Computed values

At the r2SCAN+rVV10, harmonic level, RbTlSe2 [I4/mcm, no. 140] (element: Rb) shows a lowest optical phonon frequency ω_opt(Γ) in r2SCAN (< 0 if imaginary) of 42 cm-1, a highest Γ-point phonon frequency without LO-TO splitting (r2SCAN) of 196 cm-1, a r2SCAN frequency of the softest cell-doubling mode (imaginary shown as negative) of 28 cm-1, a r2SCAN most negative phonon frequency (0 if no imaginary modes) of 0 cm-1, a max. phonon freq. (r2SCAN) of 196 cm-1 and a r²SCAN mean phonon frequency of 101 cm-1. At the r2SCAN, harmonic level, Rh2CuSi [Fm-3m] shows a lowest optical phonon frequency ω_opt(Γ) in r2SCAN (< 0 if imaginary) of 200 cm-1, a highest Γ-point phonon frequency without LO-TO splitting (r2SCAN) of 263 cm-1, a r2SCAN frequency of the softest cell-doubling mode (imaginary shown as negative) of 100 cm-1, a r2SCAN most negative phonon frequency (0 if no imaginary modes) of 0 cm-1, a max. phonon freq. (r2SCAN) of 326 cm-1 and a r²SCAN mean phonon frequency of 201 cm-1. According to r2SCAN+rVV10, harmonic, IrPSe [P213, no. 198] has a lowest optical phonon frequency ω_opt(Γ) in r2SCAN (< 0 if imaginary) of 131 cm-1, a highest Γ-point phonon frequency without LO-TO splitting (r2SCAN) of 426 cm-1, a r2SCAN frequency of the softest cell-doubling mode (imaginary shown as negative) of 88 cm-1, a r2SCAN most negative phonon frequency (0 if no imaginary modes) of 0 cm-1, a max. phonon freq. (r2SCAN) of 436 cm-1 and a r²SCAN mean phonon frequency of 257 cm-1.